monoclinic ordered RbNa<sub>0.5</sub>Li<sub>0.5</sub>ZnO<sub>2</sub> in Cm was studied in DFT-LDA (remark: doubtful: it includes the strain energy of another functional's geometry), where its energy of mixing from RbLiZnO2 and RbNaZnO2 in the C2/m structure equals 19.89 meV/atom.